Calculated properties

HSE12s gives MoRu$_3$Si$_2$ (space group P4/mmm, no. 123) a N(E) within ~0.4 eV of E$_F$ of 0.294 states/eV per atom.